Hg3Sn (C2/m) by r²SCAN (remark: doubtful: it includes the strain energy of another functional's geometry) -> E_form 0.10 eV per atom
Sc3Ga5BAl3N12 (P31m) by LDA -> E_form -1.25 eV per atom
Ga5N2PAs2 (Cm) by PBE -> E_form -0.21 eV per atom
Nb2C (P-3m1) by PET-OMat-S (machine-learned potential) -> E_form -0.50 eV per atom; vs expt.: Nb2C (Mo2C type, hexagonal, P63/mmc): formation enthalpy -190 kJ/mol (298 K)
ZrSnSe4 (P2/m) by PET-OMAD-S (machine-learned potential) (remark: doubtful: it includes the strain energy of another functional's geometry) -> E_form -0.79 eV per atom
Al3InSb3N (R3m) by LDA -> E_form -0.15 eV per atom
LaYO3 (P3m1) by r²SCAN (remark: doubtful: it includes the strain energy of another functional's geometry) -> E_form -3.79 eV per atom
InGaAsN (I212121) by PBEsol -> E_form -0.14 eV per atom
Fe2Co2PtNi7 (Pmm2) by PBE (remark: doubtful: it includes the strain energy of another functional's geometry) -> E_form -0.05 eV per atom
Mg2Zn2SnSiO8 (Imm2) by vdW-DF-cx -> E_form -2.22 eV per atom
MnFe2Pt3Ni6 (Pmm2) by PET-OMat-S (machine-learned potential) -> E_form -0.20 eV per atom
1T-VTe2 (P-3m1) by LDA (remark: doubtful: it includes the strain energy of another functional's geometry) -> E_form -0.30 eV per atom
Heusler ScCu2In (Fm-3m) by PBEsol -> E_form -0.36 eV per atom
SnSi2S3O3 (P1) by PBE (remark: doubtful: it includes the strain energy of another functional's geometry) -> E_form -1.30 eV per atom
ordered Hf0.8Zr0.2S2 (C2/m), nanosheet, 1 layer by LDA (remark: doubtful: it includes the strain energy of another functional's geometry) -> E_form -1.74 eV per atom
CoAg (P-6m2) by PBE (remark: doubtful: it includes the strain energy of another functional's geometry) -> E_form 0.51 eV per atom